Compound & Symmetry & Case & Method & Frequency of the lowest Γ-point optical mode (negative values denote imaginary frequencies) [cm-1] \\
\hline
Pt$_2$Si$_3$ & No. 194 & - & PET-MAD-S 1.6 (machine-learned potential) & 24.07 \\
hcp cadmium metal & - & uniaxially strained by +0.75% along [11-20] & GGA-PBEsol & 41.11 \\
ordered MoSSe$_{0.25}$Te$_{0.75}$ & No. 6 & - & PET-OMat-S+D3(BJ) (machine-learned potential) & 19.00 \\
Li$_6$CSe & No. 166 & - & AM05 & 64.64 \\
PdTe2 & Pa-3 & at 2 GPa & MACE-MPA-0 (machine-learned potential) & 41.57 \\
lanthanum lutetium oxide & No. 167 & - & SevenNet-l3i5+D3(BJ) (machine-learned potential) & -92.39 \\
InGaN2 & Pmc21 & +1.5% uniaxial strain along [010] & GGA-PBEsol & 87.01 \\
WMoS3Te & P3m1 & -3% biaxial strain in the (0001) plane & PET-OMat-S+D3(BJ) (machine-learned potential) & 28.77 \\
fluorite-type platinum dialuminide & - & - & PET-MAD-S 1.6 (machine-learned potential) & 231.8 \\
CuInSe2 & P-4m2 & +1% uniaxial strain along [001] & PET-OMat-S (machine-learned potential) & 50.49 \\
RuTiSr$_2$O$_6$ & No. 87 & - & MACE-MPA-0 (machine-learned potential) & 12.23 \\
ordered CuSe$_{0.5}$Te$_{0.5}$ & No. 187 & - & GGA-PBEsol & 87.28 \\
MoTe4Br & - & sheet, +1% uniaxial strain in its plane, at right angles to a shortest lattice vector & SevenNet-0 (machine-learned potential) & 23.68 \\
SnGeO2 & P4/nmm & -1.5% biaxial strain in the (001) plane & rev-vdW-DF2 & 44.69 \\
WSTe & No. 160 & - & r2SCAN+rVV10 & 156.4 \\
Bi2Se2Te & - & sheet, +2% biaxial strain in its plane & MACE-MPA-0+D3(BJ) (machine-learned potential) & 40.67 \\